Calculated properties

* adsorbate-free Cu(110), recoil ejection of Cu from the surface, kick 25° from the outward normal at a random open azimuth to the Cu atom, which has 7 Cu-Cu bonds to the surface and is outermost, 0.72 nm² cell at 0 K, one trajectory after a recoil of 6.516 eV: r²SCAN molecular dynamics displacement of Cu along the outward surface normal after 13.26 fs 0.53 Å, displacement of Cu along the outward surface normal after 26.16 fs 1.01 Å, displacement of Cu along the outward surface normal after 42.32 fs 1.55 Å, displacement of Cu along the outward surface normal after 57.3 fs 2.00 Å, displacement of Cu along the outward surface normal after 78.98 fs 2.55 Å, displacement of Cu along the outward surface normal after 102.49 fs 3.05 Å